Ba2Ag2CoO2Se2 (space group I4/mmm), (100) surface, 8.1 Å film by HSE06 (remark: doubtful: the cells may be in different spin or electronic states, so their differences needn't come from the stated change) => largest local magnetic moment (spin contribution) 2.522 μ_B
hexagonal Bi₂Ge₃O₉ (space group P6₃/m, hexagonal), substitutional rhenium on the bismuth site, substitution level 1/4 by HSE06 (remark: doubtful: two programs disagree under PBEsol) => largest local magnetic moment (spin contribution) 1.178 μ_B